Calculated properties

Calculations on a Ga atom (bonded to 4 O at 1.84 to 1.87 Å) (the lower in coupling of 2 such) in low-density a-InGaZnO4 (ρ = 5.53 g/cm³) (sample 4, generated by quenching, no defect introduced) with r²SCAN (remark: such values missed their lab check; a learned potential made the glass) yield a C_Q(⁷¹Ga) of -11.6 MHz and an electric-field-gradient (EFG) asymmetry η of 0.47.